Calculated properties

When a PdNiF$_{6}$(10$\bar{1}$0) slab (R$\bar{3}$, rhombohedral) (5.7 Å slab) is calculated with HSE, the maximum spin magnetic moment on a single atom is 1.813 μB.
We ran PBEsol+DMFT on FeIr$_{3}$ (P4/mmm, tetragonal) and found that its maximum PM-phase persistent d-shell moment is 0.867 μB and its maximum equal-time d-shell moment is 2.055 μB.
When a neutral Li interstitial defect (Li$_{i}$) in ordered Sn$_{0.0625}$Ge$_{0.375}$Si$_{0.5625}$ (Pm, monoclinic) (periodic cell with 32 atoms) is calculated with r²SCAN, the maximum displacement of a host atom from its unrelaxed position is 0.060 Å.
We ran PBEsol+DMFT on a RhCo(110) slab (I4$_{1}$/amd, tetragonal) (10.2 Å slab) and found that its maximum PM-phase persistent d-shell moment is 1.490 μB, its maximum equal-time d-shell moment is 1.878 μB and its QP mass enhancement is 2.670.
We ran TASK on a substitutional vanadium impurity at the Ti site (site 1 of 4) in Ti$_{4}$ZnAl$_{11}$ (P4mm, tetragonal) (12.5% V doping) and found that its N(E) within ~0.4 eV of E$_{F}$ is 0.313 states/eV per atom.
We ran HSE on a substitutional S impurity at the Br site (S$_{Br}$) (next to 2 Mg and 1 Ni) in Mg$_{2}$NiBr$_{6}$ (C2/m, monoclinic) (1/18 substitution) (remark: doubtful: it includes the strain energy of another functional's geometry) and found that its substitution energy E$_{sub}$ is 2.31 eV.
We ran r²SCAN on Hf substituting for W in WFePt2 (P4/mmm) (1 in 8) (remark: doubtful: it includes the strain energy of another functional's geometry) and found that its substitution energy E$_{sub}$ is -1.73 eV.
We ran HSE on P substituting for Se (site 3 of 5) in Cd3Hg2Se5 (Cm) (1 in 15) and found that its calculated largest gap near E$_{F}$ is 0.764 eV and its calculated energy gap between occupied and unoccupied states is 0.000 eV.
When Mn$_{4}$RhAu$_{3}$Sb$_{4}$ (P$\bar{4}$3m, cubic) is calculated with SevenNet-l3i5 (machine-learned potential), the formation energy is -0.09 eV atom⁻¹.
We ran GGA-PBEsol on a film, in (110) orientation, of MgSc$_{3}$Pd$_{2}$ (approximately 12 Å thick) and found that its N(E) within ~0.2 eV of E$_{F}$ is 0.926 states/eV per atom.
When an AgBiSTe(100) slab (P4/nmm, tetragonal) (4.7 Å slab) is calculated with r²SCAN, the nearest-neighbor distance averaged over all atoms is 2.633 Å, the separation of the film's two opposite outermost atomic planes is 3.009 Å and the smallest interatomic separation is 2.511 Å.
We ran r2SCAN+SOC on a neutral Au-on-Al antisite in Hf3Au2CuAl3 (P31m) (27-atom cell) and found that its N(E) within ~0.4 eV of E$_{F}$ is 0.344 states/eV per atom.
We ran vdW-DF2 on a (100) film of Y2Pd2In (about 8 Å thick, with Pt for the outermost Pd) and found that its work function φ is 3.67 eV.
When an α-Ga$_{2}$O$_{3}$(11$\bar{2}$0) slab (R$\bar{3}$c, rhombohedral) (7.5 Å slab) is calculated with HSE, the surface energy σ is 1.50 J m⁻².
We ran BEEF-vdW on Ti substituting for Mo in V3W3Mo (P-1) (1 in 4) (remark: doubtful: it includes the strain energy of another functional's geometry) and found that its substitution energy E$_{sub}$ is 0.37 eV.
We ran r²SCAN on the (001) surface of Cs2VF4 (I4/mmm) (14.6 Å film) (remark: not the ground state) and found that its maximum spin magnetic moment on a single atom is 2.409 μB.